chalcopyrite AgInSe2 (I-42d), neutral In vacancy, 32-atom cell, from the pure elements by PBEsol => formation energy E_f 3.29 eV
triclinic Sb4Se3Te3 (P-1), neutral tellurium vacancy (V_Te) (6-fold site), 30-atom cell, chemical potentials of the pure elements by PBE+D3(BJ) => formation energy E_f 1.61 eV
rhombohedral In2Ga2Se3Te (R3m), neutral interstitial gallium (Ga_i), 32-atom cell, chemical potentials of the pure elements by SevenNet-0+D3(BJ) (machine-learned potential) => formation energy E_f 0.41 eV
trigonal GaIn2AsSb2 (P3m1), neutral interstitial indium (In_i), 24-atom cell, chemical potentials of the pure elements by PBE => formation energy E_f 1.24 eV
cubic CoNi3Si8 (Pm-3m), neutral nickel vacancy (V_Ni), 24-atom cell, chemical potentials of the pure elements by PW91 (remark: doubtful: it includes the strain energy of another functional's geometry) => formation energy E_f 2.46 eV
hexagonal Au2InGa2 (P6_3/mmc), neutral gold vacancy (V_Au), 30-atom cell, chemical potentials of the pure elements by PBEsol (remark: doubtful: it includes the strain energy of another functional's geometry) => formation energy E_f 1.37 eV
Ge7Si (Pmm2), neutral Ge vacancy (site 4 of 5), under +3% of biaxial strain in the (100) plane ({110} on the underlying cubic axes), 32-atom cell, Si-rich by PET-OMAD-S (machine-learned potential) => formation energy E_f 2.92 eV
monoclinic GST (Cm), neutral antimony on the germanium site (Sb_Ge) (site 2 of 2), 36-atom cell, chemical potentials of the pure elements by LDA (remark: doubtful: it includes the strain energy of another functional's geometry) => formation energy E_f -0.04 eV